First-principles data

Ti(CH3C(CH2)CH3)Cl3* on Al-terminated Al3Ti(110); optB88-vdW//rev-vdW-DF2 (remark: the same calculation in rev-vdW-DF2 missed its lab check); ΔE_form (ref. Ti(s), CH4(g), HCl(g), H2(g)) -3.03 eV
H interstitial defect in amorphous InGaZnO4, mean over sites, Fermi level at the conduction band minimum, against ½H2; r²SCAN (remark: a learned potential made the glass; not checked against measurements; some of its traps are shallow in r2SCAN, and may ionise in a larger cell); formation energy in charge state -1 0.88 eV
O_i defect in amorphous In-Zn oxide, cation ratio In:Zn = 1:2, at a site where it rests at charge 0 as a peroxide ion, with O bonded to Zn at 2.05 Å, Zn at 2.05 Å, Zn at 2.09 Å, and O bonded to Zn at 2.04 Å, In at 2.19 Å, Fermi level at the conduction band minimum, against ½O2; HSE06 (relaxed in HSE06) (remark: a learned potential made the glass; not checked against measurements, and a related check on crystals missed; one site in one model); formation energy in charge state 0 0.78 eV; formation energy in charge state -2 -0.53 eV
substitutional nitrogen impurity (N_O) in an amorphous oxide of In and Ga in the atomic ratio 1:5, at an O site originally bonded to Ga at 1.83 Å, Ga at 1.85 Å, In at 2.13 Å, Fermi level at the conduction band minimum, against ½N2 and ½O2; HISS (remark: a learned potential made the glass; not checked against measurements, and a related check on crystals missed; one site in one model); formation energy in charge state +1 7.16 eV; formation energy in charge state -1 3.30 eV
missing O atom near the interface of an Al2O3 film on Al0.25Ga0.75N(0001), 4.7 Å into the amorphous Al2O3 from interface 2, the N face, (000-1), of Al0.25Ga0.75N against Al2O3, at a site bonded to 3 Al, Fermi level at the VBM of Al0.25Ga0.75N, against O2 molecules; r²SCAN (remark: one site in one model; a lower structure may be missing; not checked against measurements); defect formation energy in charge state +2 2.03 eV
C adatom on Ru(0001) precovered with 3.9 CO per nm², 1.02 nm² cell; RPBE//rev-vdW-DF2 (remark: the same calculation in rev-vdW-DF2 missed its lab check on clean surfaces); formation energy relative to CH4(g) and H2(g) 1.70 eV; change in adsorbate binding energy from the clean surface (positive = weakened, negative = strengthened) 0.24 eV
interstitial O in amorphous In-Ga-Zn oxide (In:Ga:Zn = 3:2:1), at a site where it rests at charge 0 as a peroxide ion, with O bonded to In at 2.10 Å, In at 2.12 Å, and O bonded to Zn at 2.18 Å, In at 2.21 Å, Fermi level at the conduction band minimum, against ½O2; DD-PBE0 (remark: a learned potential made the glass; not checked against measurements, and a related check on crystals missed; a single hole may be bound too weakly; one site in one model; a lower form of another sort isn't counted); formation energy in charge state -1 0.06 eV
tungsten monocarbide [P-6m2], neutral C vacancy; PBEsol on r2SCAN geometries (remark: not checked against measurements); E_form vs. diamond 2.66 eV
single N2 molecule in an interstitial position in amorphous Ga2O3, at a site beside a void where it rests at charge 0 as an N2 molecule, with N bonded to no metal, and N bonded to no metal, Fermi level at the conduction band minimum, against N2 gas; HSE06 (relaxed in HSE06) (remark: a learned potential made the glass; not checked against measurements; without dispersion; one site in one model); formation energy in charge state 0 1.22 eV
CHNH2 on CsCl-type RuSi(110) terminated by both Ru and Si; RPBE//rev-vdW-DF2 (remark: the same calculation in rev-vdW-DF2 missed its lab check); formation energy w.r.t. CH4(g) + NH3(g) + H2(g) 1.87 eV
MoO2(CH3)I adsorbed on the Mo(321) surface; RPBE//rev-vdW-DF2 (remark: the same calculation in rev-vdW-DF2 missed its lab check; some starts fell apart, so it may be short-lived); ΔE_form, energy zero set by solid Mo and CH4, HI, H2O and H2 gases -3.32 eV
substitutional chlorine impurity (Cl_O) in an amorphous oxide of Ga and Zn in the atomic ratio 2:1, at an O site originally bonded to Ga at 1.82 Å, Ga at 1.84 Å, Zn at 1.95 Å, Fermi level at the conduction band minimum, against ½Cl2 and ½O2; HSE (remark: a learned potential made the glass; not checked against measurements; one site in one model; includes a lasting rearrangement of the glass); formation energy in charge state +1 2.99 eV; formation energy in charge state -1 3.73 eV